Calculated properties

When a Si dangling bond with two Ge back bonds and one O back bond near the interface between a HfO2/SiO2 stack and Si0.75Ge0.25(001) strained to the Si lattice constant (0.4 Å into the Si0.75Ge0.25 from interface 4, the lower (001) face of Si0.75Ge0.25 against SiO2, total charge +1, reaction: Si-H → bare Si + H in a nearby bond) is calculated with HISS (remark: one path at one site in one model; the same calculation in HSE06 missed its lab check), the activation energy for the reverse reaction, Ea,r is 1.13 eV. We ran RPBE//r2SCAN+rVV10 on the etch step F2(g) → F (near the surface, with no covalent bond to it) + F (on the site's own Si), with none of the surface's bonds parted, where F isn't free, but shares its unpaired electron with O, 2.1 Å away (the first reaction of F2 near the Si-O back bond of (*O)3SiF) on α-cristobalite SiO2(101) with 4.9 single silanols per nm² (1.63 nm² cell) (remark: r2SCAN+rVV10 missed its lab check on barriers; a lower path may exist; a spin crossing wasn't calculated; another bond may react more easily; its electronic state is in doubt) and found that its backward reaction barrier is 0.38 eV. When V_O defect in the interface region of a-Al2O3 on a-InGaZn4O7 (2.1 Å into the amorphous Al2O3 from interface 2, total charge +2, reaction: H in the O vacancy + H on a nearby anion → the vacancy + H2) is calculated with hybrid DFT (HSE06) (remark: one path at one site in one model; the products have a lower arrangement; not checked against measurements), the activation energy for the reverse reaction, Ea,r is 0.29 eV and the ΔE = E_final − E_initial is 1.13 eV. When the etch step F(g) → F (on its neighbour Si), with the surface's Si-Si parted (the first reaction of F• near the Ge-Si dimer bond of (*Ge)2(*SiF)GeF) on Si0.5Ge0.5(100)(2×1) with one F per dimer atom (periodic surface cell, 1.22 nm² in area) is calculated with HSE06-D3(BJ)//r2SCAN+rVV10 (remark: this method missed its lab check on barriers; a barrierless path may exist; a lower path may exist; a structure isn't fully relaxed; another bond may react more easily; its electronic state is in doubt; one random arrangement of the alloy; semilocal DFT tends to lower or remove radicals' barriers; the etchant has already bound at the start; the saddle covers only part of the step; the saddle may be that of another motion), the backward reaction barrier is 1.12 eV.